## Pd4 Sc3 (R$\bar{3}$, No. 148)
r2SCAN meta-GGA results
bulk modulus K: 121 GPa

## Cr1 Fe2 Ir1 (I4/mmm, No. 139)
r2SCAN meta-GGA results
bulk modulus K: 176 GPa

## Mo2 Na1 O13 P3 (P2$_1$/c, No. 14)
r2SCAN+U results
bulk modulus K: 58 GPa

## Co2 Ga5 Y4 (P2/m, No. 10)
r2SCAN meta-GGA results
bulk modulus K: 74 GPa

## Au2 Ba1 S4 Si1 (I222, No. 23)
r2SCAN+rVV10 results
bulk modulus K: 39 GPa

## Nb5 Ni1 (Cmmm, No. 65)
r2SCAN meta-GGA results
bulk modulus K: 182 GPa

## rubidium fluorosulfite (P2$_1$/m, No. 11)
r2SCAN meta-GGA results
bulk modulus K: 18 GPa

## ScMg4Cu5 (P4/mmm)
r2SCAN meta-GGA results
bulk modulus K: 78 GPa

## Au1 Ni2 Y2 (Cmmm, No. 65)
r2SCAN meta-GGA results
bulk modulus K: 100 GPa

## Al1 Sb2 Zr6 (P$\bar{6}$2m, No. 189)
r2SCAN meta-GGA results
bulk modulus K: 113 GPa

## C$_8$H$_8$Br$_2$CdN$_2$S$_2$ (P$\bar{1}$, No. 2)
r2SCAN+rVV10 results
bulk modulus K: 14 GPa

## Sr2PtCu3Ge4 (P-4m2)
r2SCAN meta-GGA results
bulk modulus K: 84 GPa

## Au3 Pt1 Sc4 (Pmm2, No. 25)
r2SCAN meta-GGA results
bulk modulus K: 112 GPa

## Cd3 S2 Te1 (Fdd2, No. 43)
r2SCAN+rVV10 results
bulk modulus K: 55 GPa

## Sc2InSi (P21/m)
r2SCAN meta-GGA results
bulk modulus K: 82 GPa

## B1 Br2 O3 Rb1 Zn2 (R32, No. 155)
r2SCAN meta-GGA results
bulk modulus K: 35 GPa